DFT results

When neutral V_Y in monoclinic YAgGa [#12] is calculated with r²SCAN, the M_tot(with vacancy) − M_tot(pristine) is 0.00 μB.
When neutral V_O in orthorhombic BiMoO4 [#63] is calculated with r²SCAN, the M_tot(with vacancy) − M_tot(pristine) is 0.87 μB.
When a neutral O vacancy in CaMnSnO4 [Pmc21] is calculated with r2SCAN+U, the M_tot(with vacancy) − M_tot(pristine) is 0.00 μB.
We ran r²SCAN on neutral V_Co in orthorhombic FeCo5 [#65] and found that its M_tot(with vacancy) − M_tot(pristine) is -1.43 μB.
We ran HSE on a neutral O vacancy in Ag2MgGeO4 [I-4] and found that its M_tot(with vacancy) − M_tot(pristine) is 0.00 μB.
We ran r²SCAN on neutral V_Ag in tetragonal MgAg5Zn4 [#123] and found that its M_tot(with vacancy) − M_tot(pristine) is 0.00 μB.
We ran r2SCAN+U on neutral Vac_V in orthorhombic CaVO3 and found that its M_tot(with vacancy) − M_tot(pristine) is 1 μB.
We ran r2SCAN+rVV10 on neutral V_Bi in rhombohedral Bi2SnSe4 [#166] and found that its M_tot(with vacancy) − M_tot(pristine) is 0.79 μB.
We ran r²SCAN on neutral V_N in monoclinic Ca3Ga2N4 [#15] and found that its M_tot(with vacancy) − M_tot(pristine) is 1 μB.
We ran r2SCAN+rVV10 on neutral V_Ag in trigonal AgPd2Se3 [#164] and found that its M_tot(with vacancy) − M_tot(pristine) is 0.00 μB.
When a neutral O vacancy in ilmenite-type MnSnO3 [R-3] is calculated with r2SCAN+U, the M_tot(with vacancy) − M_tot(pristine) is 0.00 μB.
We ran r²SCAN on neutral V_Li in cubic antiperovskite Li3OCl and found that its M_tot(with vacancy) − M_tot(pristine) is 0.98 μB.